1. H impurity at an interstitial site in the Σ75 asymmetric GB of fcc Cu, θ = 52.2°, (3 -4 0)/(2 -11 10), rank 48 among 151 sites, lowest MLIP energy first, solute density 1.04 nm⁻²: RPBE (remark: not checked against measurements) segregation energy relative to the most stable bulk Cu site (negative = bound) -0.06 eV